{"formula": "Mn–Cu pair (neutral atoms, isolated)", "case": "lowest-energy spin-unrestricted solution found", "xc": "scalar-relativistic r2SCAN", "expectation value of S² (0.25 Å apart)": 2.01, "expectation value of S² (0.3 Å apart)": 2.04, "expectation value of S² (0.35 Å apart)": 2.01, "expectation value of S² (0.4 Å apart)": 2.02, "expectation value of S² (0.45 Å apart)": 2.01, "expectation value of S² (0.5 Å apart)": 2.49}
{"formula": "Zr–Lu pair (neutral atoms, isolated)", "case": "lowest-energy spin-unrestricted solution found", "xc": "scalar-relativistic r2SCAN", "expectation value of S² (0.35 Å apart)": 3.76, "expectation value of S² (0.4 Å apart)": 0.76, "expectation value of S² (0.45 Å apart)": 0.76, "expectation value of S² (0.5 Å apart)": 0.78, "expectation value of S² (0.6 Å apart)": 0.77, "expectation value of S² (0.7 Å apart)": 0.76}
{"formula": "an isolated pair of neutral C and Rb atoms", "case": "lowest electronic state found, spin-unrestricted", "xc": "scalar-relativistic r2SCAN", "expectation value of S² (0.4 Å apart)": 0.75, "expectation value of S² (0.45 Å apart)": 0.75, "expectation value of S² (0.5 Å apart)": 0.75, "expectation value of S² (0.6 Å apart)": 0.75, "expectation value of S² (0.7 Å apart)": 0.76, "expectation value of S² (0.8 Å apart)": 0.75}
{"formula": "an isolated pair of neutral Be and La atoms", "case": "lowest electronic state found, spin-unrestricted", "xc": "scalar-relativistic r2SCAN", "expectation value of S² (0.9 Å apart)": 0.76, "expectation value of S² (1 Å apart)": 0.76, "expectation value of S² (1.1 Å apart)": 0.77, "expectation value of S² (1.2 Å apart)": 0.77, "expectation value of S² (1.3 Å apart)": 0.77, "expectation value of S² (1.4 Å apart)": 0.78}
{"formula": "an isolated pair of neutral Sb and Lu atoms", "case": "lowest electronic state found, spin-unrestricted", "xc": "scalar-relativistic r2SCAN", "expectation value of S² (1.5 Å apart)": 0.00, "expectation value of S² (1.6 Å apart)": 0.00, "expectation value of S² (1.8 Å apart)": 0.00, "expectation value of S² (2 Å apart)": 0.00, "expectation value of S² (2.2 Å apart)": 0.00, "expectation value of S² (2.4 Å apart)": 0.00}
{"formula": "isolated system of two neutral copper atoms", "case": "lowest-energy spin-unrestricted solution found", "xc": "scalar-relativistic r2SCAN", "expectation value of S² (1.2 Å apart)": 0.52, "expectation value of S² (1.3 Å apart)": 0.09, "expectation value of S² (1.4 Å apart)": 0.00, "expectation value of S² (1.5 Å apart)": 0.00, "expectation value of S² (1.6 Å apart)": 0.00, "expectation value of S² (1.8 Å apart)": 0.00}
{"formula": "an isolated pair of neutral Ni and Te atoms", "case": "lowest electronic state found, spin-unrestricted", "xc": "scalar-relativistic r2SCAN", "expectation value of S² (0.3 Å apart)": 2.00, "expectation value of S² (0.35 Å apart)": 1.00, "expectation value of S² (0.4 Å apart)": 2.00, "expectation value of S² (0.45 Å apart)": 0.00, "expectation value of S² (0.5 Å apart)": 0.00, "expectation value of S² (0.6 Å apart)": 0.00}
{"formula": "Mg–Fe pair (neutral atoms, isolated)", "case": "lowest-energy spin-unrestricted solution found", "xc": "scalar-relativistic r2SCAN", "expectation value of S² (0.15 Å apart)": 0.00, "expectation value of S² (0.2 Å apart)": 0.00, "expectation value of S² (0.25 Å apart)": 0.00, "expectation value of S² (0.3 Å apart)": 0.00, "expectation value of S² (0.35 Å apart)": 0.00, "expectation value of S² (0.4 Å apart)": 0.00}
{"formula": "an isolated pair of neutral C and Na atoms", "case": "lowest electronic state found, spin-unrestricted", "xc": "scalar-relativistic r2SCAN", "expectation value of S² (1.3 Å apart)": 0.76, "expectation value of S² (1.4 Å apart)": 3.76, "expectation value of S² (1.5 Å apart)": 3.76, "expectation value of S² (1.6 Å apart)": 3.75, "expectation value of S² (1.8 Å apart)": 3.75, "expectation value of S² (2 Å apart)": 3.75}
{"formula": "K–Os pair (neutral atoms, isolated)", "case": "lowest-energy spin-unrestricted solution found", "xc": "scalar-relativistic r2SCAN", "expectation value of S² (0.3 Å apart)": 0.76, "expectation value of S² (0.35 Å apart)": 0.76, "expectation value of S² (0.4 Å apart)": 0.76, "expectation value of S² (0.45 Å apart)": 0.76, "expectation value of S² (0.5 Å apart)": 0.76, "expectation value of S² (0.6 Å apart)": 0.75}
{"formula": "Sc–Sr pair (neutral atoms, isolated)", "case": "lowest-energy spin-unrestricted solution found", "xc": "scalar-relativistic r2SCAN", "expectation value of S² (2 Å apart)": 3.79, "expectation value of S² (2.2 Å apart)": 3.78, "expectation value of S² (2.4 Å apart)": 3.84, "expectation value of S² (2.6 Å apart)": 1.89, "expectation value of S² (2.8 Å apart)": 1.92, "expectation value of S² (3 Å apart)": 1.94}
{"formula": "Tc–In pair (neutral atoms, isolated)", "case": "lowest-energy spin-unrestricted solution found", "xc": "scalar-relativistic r2SCAN", "expectation value of S² (0.8 Å apart)": 0.00, "expectation value of S² (0.9 Å apart)": 0.00, "expectation value of S² (1 Å apart)": 0.00, "expectation value of S² (1.1 Å apart)": 0.00, "expectation value of S² (1.2 Å apart)": 0.00, "expectation value of S² (1.3 Å apart)": 0.00}
{"formula": "Zn–Se pair (neutral atoms, isolated)", "case": "lowest-energy spin-unrestricted solution found", "xc": "scalar-relativistic r2SCAN", "expectation value of S² (0.25 Å apart)": 2.00, "expectation value of S² (0.3 Å apart)": 0.00, "expectation value of S² (0.35 Å apart)": 0.00, "expectation value of S² (0.4 Å apart)": 0.00, "expectation value of S² (0.45 Å apart)": 6.00, "expectation value of S² (0.5 Å apart)": 2.01}
{"formula": "P–Sc pair (neutral atoms, isolated)", "case": "lowest-energy spin-unrestricted solution found", "xc": "scalar-relativistic r2SCAN", "expectation value of S² (1 Å apart)": 2.00, "expectation value of S² (1.1 Å apart)": 2.00, "expectation value of S² (1.2 Å apart)": 2.00, "expectation value of S² (1.3 Å apart)": 2.00, "expectation value of S² (1.4 Å apart)": 2.00, "expectation value of S² (1.5 Å apart)": 2.01}
{"formula": "Sr–Mo pair (neutral atoms, isolated)", "case": "lowest-energy spin-unrestricted solution found", "xc": "scalar-relativistic r2SCAN", "remark": "the basis may hold a barely bound electron too tightly", "expectation value of S² (0.35 Å apart)": 1.00}
{"formula": "He–Ru pair (neutral atoms, isolated)", "case": "lowest-energy spin-unrestricted solution found", "xc": "scalar-relativistic r2SCAN", "expectation value of S² (0.7 Å apart)": 2.01, "expectation value of S² (0.8 Å apart)": 2.01, "expectation value of S² (0.9 Å apart)": 2.01, "expectation value of S² (1 Å apart)": 2.00, "expectation value of S² (1.1 Å apart)": 2.00, "expectation value of S² (1.2 Å apart)": 2.00}
{"formula": "Be–B pair (neutral atoms, isolated)", "case": "lowest-energy spin-unrestricted solution found", "xc": "scalar-relativistic r2SCAN", "expectation value of S² (0.6 Å apart)": 0.76, "expectation value of S² (0.7 Å apart)": 0.77, "expectation value of S² (0.8 Å apart)": 0.78, "expectation value of S² (0.9 Å apart)": 0.78, "expectation value of S² (1 Å apart)": 0.77, "expectation value of S² (1.1 Å apart)": 3.76}
{"formula": "Ag–Lu pair (neutral atoms, isolated)", "case": "lowest-energy spin-unrestricted solution found", "xc": "scalar-relativistic r2SCAN", "expectation value of S² (0.4 Å apart)": 0.34, "expectation value of S² (0.45 Å apart)": 6.01, "expectation value of S² (0.5 Å apart)": 6.01, "expectation value of S² (0.6 Å apart)": 6.00, "expectation value of S² (0.7 Å apart)": 6.00, "expectation value of S² (0.8 Å apart)": 2.09}
{"formula": "an isolated pair of neutral Ta and Re atoms", "case": "lowest electronic state found, spin-unrestricted", "xc": "scalar-relativistic r2SCAN", "expectation value of S² (1 Å apart)": 0.61, "expectation value of S² (1.1 Å apart)": 0.58, "expectation value of S² (1.2 Å apart)": 0.58, "expectation value of S² (1.3 Å apart)": 0.55, "expectation value of S² (1.4 Å apart)": 0.48, "expectation value of S² (1.5 Å apart)": 0.34}
{"formula": "As–Sb pair (neutral atoms, isolated)", "case": "lowest-energy spin-unrestricted solution found", "xc": "scalar-relativistic r2SCAN", "expectation value of S² (0.3 Å apart)": 0.00, "expectation value of S² (0.35 Å apart)": 0.00, "expectation value of S² (0.4 Å apart)": 2.00, "expectation value of S² (0.45 Å apart)": 6.00, "expectation value of S² (0.5 Å apart)": 1.02, "expectation value of S² (0.6 Å apart)": 2.01}
{"formula": "Sc–Tl pair (neutral atoms, isolated)", "case": "lowest-energy spin-unrestricted solution found", "xc": "scalar-relativistic r2SCAN", "expectation value of S² (0.7 Å apart)": 6.02, "expectation value of S² (0.8 Å apart)": 6.02, "expectation value of S² (0.9 Å apart)": 6.02, "expectation value of S² (1 Å apart)": 2.01, "expectation value of S² (1.1 Å apart)": 2.01, "expectation value of S² (1.2 Å apart)": 6.01}
{"formula": "an isolated pair of neutral Li and Se atoms", "case": "lowest electronic state found, spin-unrestricted", "xc": "scalar-relativistic r2SCAN", "expectation value of S² (0.35 Å apart)": 0.75, "expectation value of S² (0.4 Å apart)": 0.75, "expectation value of S² (0.45 Å apart)": 0.75, "expectation value of S² (0.5 Å apart)": 0.75, "expectation value of S² (0.6 Å apart)": 0.76, "expectation value of S² (0.7 Å apart)": 0.76}
{"formula": "K–Hf pair (neutral atoms, isolated)", "case": "lowest-energy spin-unrestricted solution found", "xc": "scalar-relativistic r2SCAN", "expectation value of S² (2.2 Å apart)": 3.80, "expectation value of S² (2.4 Å apart)": 3.82, "expectation value of S² (2.6 Å apart)": 3.84, "expectation value of S² (2.8 Å apart)": 3.84, "expectation value of S² (3 Å apart)": 3.84}
{"formula": "He–Mo pair (neutral atoms, isolated)", "case": "lowest-energy spin-unrestricted solution found", "xc": "scalar-relativistic r2SCAN", "expectation value of S² (0.7 Å apart)": 2.01, "expectation value of S² (0.8 Å apart)": 2.01, "expectation value of S² (0.9 Å apart)": 6.01, "expectation value of S² (1 Å apart)": 6.00, "expectation value of S² (1.1 Å apart)": 6.00, "expectation value of S² (1.2 Å apart)": 6.00}
{"formula": "Ca–Br pair (neutral atoms, isolated)", "case": "lowest-energy spin-unrestricted solution found", "xc": "scalar-relativistic r2SCAN", "expectation value of S² (0.25 Å apart)": 0.75, "expectation value of S² (0.3 Å apart)": 0.75, "expectation value of S² (0.35 Å apart)": 0.75, "expectation value of S² (0.4 Å apart)": 0.75, "expectation value of S² (0.45 Å apart)": 0.76, "expectation value of S² (0.5 Å apart)": 0.75}
{"formula": "Zn–Sr pair (neutral atoms, isolated)", "case": "lowest-energy spin-unrestricted solution found", "xc": "scalar-relativistic r2SCAN", "expectation value of S² (0.6 Å apart)": 6.01, "expectation value of S² (0.7 Å apart)": 2.02, "expectation value of S² (0.8 Å apart)": 2.01, "expectation value of S² (0.9 Å apart)": 2.01, "expectation value of S² (1 Å apart)": 2.01, "expectation value of S² (1.1 Å apart)": 2.01}
{"formula": "Mg–Br pair (neutral atoms, isolated)", "case": "lowest-energy spin-unrestricted solution found", "xc": "scalar-relativistic r2SCAN", "expectation value of S² (0.2 Å apart)": 3.75, "expectation value of S² (0.25 Å apart)": 3.75, "expectation value of S² (0.3 Å apart)": 0.75, "expectation value of S² (0.35 Å apart)": 0.75, "expectation value of S² (0.4 Å apart)": 0.75, "expectation value of S² (0.45 Å apart)": 0.75}
{"formula": "an isolated pair of neutral Al and Pb atoms", "case": "lowest electronic state found, spin-unrestricted", "xc": "scalar-relativistic r2SCAN", "expectation value of S² (0.6 Å apart)": 0.76, "expectation value of S² (0.7 Å apart)": 0.77, "expectation value of S² (0.8 Å apart)": 0.75, "expectation value of S² (0.9 Å apart)": 0.76, "expectation value of S² (1 Å apart)": 0.76, "expectation value of S² (1.1 Å apart)": 0.76}
{"formula": "an isolated pair of neutral Fe and Au atoms", "case": "lowest electronic state found, spin-unrestricted", "xc": "scalar-relativistic r2SCAN", "expectation value of S² (0.35 Å apart)": 0.75, "expectation value of S² (0.4 Å apart)": 0.76, "expectation value of S² (0.45 Å apart)": 0.76, "expectation value of S² (0.5 Å apart)": 0.76, "expectation value of S² (0.6 Å apart)": 3.76, "expectation value of S² (0.7 Å apart)": 3.76}
{"formula": "an isolated pair of neutral Co and Lu atoms", "case": "lowest electronic state found, spin-unrestricted", "xc": "scalar-relativistic r2SCAN", "expectation value of S² (1.3 Å apart)": 0.22, "expectation value of S² (1.4 Å apart)": 0.19, "expectation value of S² (1.5 Å apart)": 0.12, "expectation value of S² (1.6 Å apart)": 0.00, "expectation value of S² (1.8 Å apart)": 0.00, "expectation value of S² (2 Å apart)": 2.15}
{"formula": "Mn–Fe pair (neutral atoms, isolated)", "case": "lowest-energy spin-unrestricted solution found", "xc": "scalar-relativistic r2SCAN", "expectation value of S² (0.2 Å apart)": 1.36, "expectation value of S² (0.25 Å apart)": 1.38, "expectation value of S² (0.3 Å apart)": 0.76, "expectation value of S² (0.35 Å apart)": 0.77, "expectation value of S² (0.4 Å apart)": 0.76, "expectation value of S² (0.45 Å apart)": 0.77}
{"formula": "Ba–Lu pair (neutral atoms, isolated)", "case": "lowest-energy spin-unrestricted solution found", "xc": "scalar-relativistic r2SCAN", "expectation value of S² (2.6 Å apart)": 3.86, "expectation value of S² (2.8 Å apart)": 3.91}